First-principles data

Mo(cyclo[CCHCHCHCHCH])(C6H6) adsorbed on Mo(321) was studied in r2SCAN+rVV10//rev-vdW-DF2 (remark: the same calculation in rev-vdW-DF2 missed its lab check), where its formation energy w.r.t. Mo(s) + CH₄(g) + H₂(g) equals 10.19 eV.

An O atom (bonded to 2 In and 1 Ga; 3.11 Å from the defect) at an O vacancy (charge 0; the missing O was bonded to 1 In and 2 Ga; nearest metals Ga at 1.4 Å, Ga at 2.0 Å, In at 2.1 Å, Ga at 3.4 Å and Ga at 3.4 Å) in a-InGaO (In:Ga = 1:2) was studied in HSE06 on r2SCAN geometries (remark: such values missed their lab check; a learned potential made the glass), where its ¹⁷O quadrupole coupling constant (C_Q) equals 5.61 MHz.

Within ωB97M-V//ωB97X-D3(BJ), the gas-phase reaction Ru(C2H5)Cp(CO)2 + cyclo[OSiH2OSiH2OSiH2OSiH2] → Ru(OSiH2OSiH2OSiH2OSiH2CH2CH3)Cp(CO)2 (second reactant: a molecular model of a siloxane ring of four Si; surface modeled: silica) (remark: not checked against measurements; part of the path wasn't followed, so the barrier may be higher) is found to have an enthalpy barrier at 298 K with respect to the free reactants on the singlet potential energy surface of 226.0 kJ mol⁻¹.

the gas-phase reaction NiF2 → NiF + F was studied in optB88-vdW//PBE0-D3(BJ), where its heat of reaction, ΔH, at 298 K equals 499.6 kJ mol⁻¹.

Within rev-vdW-DF2, substitutional F on one Si site 1.9 Å below the Si-terminated PtSi(011) surface (b < a < c setting) (remark: this method missed its lab check on pure metals; metastable, as a structure with a displaced host atom lies over 1 eV lower) is found to have an E_sub (F from HF(g) − ½H₂(g), Si to Si(s)) of 2.96 eV and an energy of segregation from the corresponding site 5.1 Å deep to this site (negative if favorable) of 0.55 eV.

Within rev-vdW-DF2, solid Sn(C8H21N2Si2)2 (C8H21N2Si2 has SMILES CC(=N[Si](C)(C)C)[N-][Si](C)(C)C) (molecular crystal, space group Pbcn, 4 formula units per primitive cell) is found to have a mean r(Sn–N) of 2.342 angstrom, a shortest nonbonded H...H distance between molecules of 2.21 angstrom, a shortest C···H contact between neighbouring molecules of 2.92 angstrom, a shortest nonbonded C...C distance between molecules of 3.75 angstrom and a shortest Sn···C contact between neighbouring molecules of 4.19 angstrom.

Within HSE06 hybrid DFT, substitutional C on the Se site of freestanding single-layer Janus MoSSe (2H phase) (remark: such sites, shapes and spins missed their lab check) is found to have a total magnetic moment (spin only) in charge state +1 of 1 μB, a shortest C–Mo bond length, charge state +1 of 1.99 angstrom, a C Bader charge, charge state +1 of -0.89 e, a total magnetic moment (spin only) in charge state 0 of 0.0 μB, a shortest C–Mo bond length, charge state 0 of 2.01 angstrom and a C Bader charge, charge state 0 of -0.88 e.

Within ωB97M(2)//PBE0-D3(BJ), the gas-phase reaction In(thd) → In + thd (thd: 2,2,6,6-tetramethyl-3,5-heptanedionato) (remark: not checked against measurements; spin-orbit coupling is treated only roughly) is found to have a bond dissociation enthalpy (BDE) at 298 K of 389.2 kJ mol⁻¹.